| Crystal | Symmetry | System | Functional | Remark | Result |
|---|---|---|---|---|---|
| trigonal Al3Ni2 | P-3m1, #164 | V_Al-N_i associate, Al vacancy on the 2d site | DFT-PBEsol | not checked against measurements; a lower pair with a displaced host atom isn't counted; only metastable, as the same atoms are lower as a pair | formation energy relative to that of N's most stable site (extreme Ni-rich limit, where a native defect costs no energy) 2.23 eV; formation energy relative to that of N's most stable site (extreme Al-rich limit, where a native defect costs no energy) 3.66 eV; formation energy relative to that of N's most stable site (chemical potentials midway between their two extremes) 2.90 eV |
| tetragonal Al3Zr | I4/mmm, #139 | V_Al-N_i associate, Al vacancy at the 4e site, D0_23 structure | DFT-PBEsol | not checked against measurements | formation energy relative to that of N's most stable site (extreme Al-rich limit, where a native defect costs no energy) 1.81 eV; formation energy relative to that of N's most stable site (extreme Zr-rich limit, where a native defect costs no energy) 0.37 eV; formation energy relative to that of N's most stable site (chemical potentials midway between their two extremes) 0.81 eV |